Compound	Space group	System	Functional	Remark	Energy of substitution [eV]
Co4PdSe8	I-4m2	Fe substituting for Co, 1 in 8	PET-OMat-S (machine-learned potential)	-	0.12
SnPtS₃Se	C2/m	Pt-site Al (Al(Pt)), 1/8 substitution	DFT-HSE06	-	-0.26
KHS	Pmc2₁	S-site Se (Se(S)) (site 2 of 2), 1/8 substitution	TPSS	doubtful: it includes the strain energy of another functional's geometry	0.25
VMo7	R-3m	Nb substituting for V, 1 in 4	DFT-HSE06	doubtful: it includes the strain energy of another functional's geometry	0.13
Ca2ZrPbO6	R3	S substituting for O (site 1 of 2), 1 in 24	DFT-r2SCAN	-	3.52
Ni₆GeTe₂	I4mm	Te-site Se (Se(Te)) (8-fold site), 1/8 substitution	DFT-PBEsol	-	-0.11
Ta2Si	I4/mcm	Pd substituting for Si, 1 in 8	DFT-HSE06	-	1.25
Ba₄SrIn₆	P6̄m2	In-site Al (Al(In)) (10-fold site), 1/18 substitution	PET-OMat-S (machine-learned potential)	-	0.47
MgZnSn₂As₄	I4̄	Sn-site Ga (Ga(Sn)) (site 1 of 2), 1/10 substitution	SevenNet-0 (machine-learned potential)	-	-0.22
L12 TiPd₃	-	Ti-site Nb (Nb(Ti)), 1/8 substitution	r2SCAN+D3(BJ)	-	1.45
Y2RuNi3P4	P-4m2	As substituting for P (site 2 of 3), 1 in 16	DFT-r2SCAN	-	0.66
Pd₂Se₃	R3̄c	Se-site S (S(Se)), 1/24 substitution	r2SCAN+SOC	doubtful: it includes the strain energy of another functional's geometry	0.09
URu₂Si₂	C2/m	U-site Y (Y(U)), 1/6 substitution	DFT-PBEsol	-	-1.62
V₂Pt₃	I4/mmm	Pt-site Ir (Ir(Pt)) (next to 8 Pt and 4 V), 1/15 substitution	DFT-PBEsol	-	0.27
PoSbI	C2/m	Sb-site Si (Si(Sb)), 1/12 substitution	DFT (LDA)	-	1.10
beta-PbO2	P42/mnm	Si substituting for Pb, 1 in 8	BEEF-vdW	-	-3.69
Co2PtCu4Al3	P3m1	Ni substituting for Cu (site 4 of 4), 1 in 12	MACE-MPA-0 (machine-learned potential)	-	-0.06
ZrI₂	-	I-site S (S(I)) (site 1 of 2) in a sheet, 1/24 substitution	r2SCAN+D3(BJ)-ATM	-	-0.81
CrSiTe₃	R3̄	Si-site Ge (Ge(Si)), 1/6 substitution	rev-vdW-DF2	-	0.09
USeO5	P21/m	P substituting for O (site 1 of 3), 1 in 20	rVV10	-	4.88
Zr4Co7Ge6	Im-3m	Ni substituting for Ge, 1 in 12	DFT-r2SCAN	-	1.52
Mg₃Ag₄Al	I4/mmm	Mg-site Cd (Cd(Mg)) (14-fold site), 1/15 substitution	r2SCAN+SOC	doubtful: it includes the strain energy of another functional's geometry	0.30
Mg₂ZrPt₃	P4/mmm	Zr-site Hf (Hf(Zr)), 1/4 substitution	DFT-r2SCAN	doubtful	-0.06
B2 CoGa	Pm-3m	Ge substituting for Co, 1 in 16	r2SCAN+rVV10	doubtful: the cells may be in different spin or electronic states, so their differences needn't come from the stated change	1.87